{"formula": "Cd1 Cu2 O4", "sg": "P2/c, no. 13", "xc": "HSE", "calculated bandgap energy [eV]": 1.7}
{"formula": "K1 O2 Pt1", "sg": "P2/m, no. 10", "xc": "r²SCAN", "formation energy from the elements [eV atom⁻¹]": -1.1}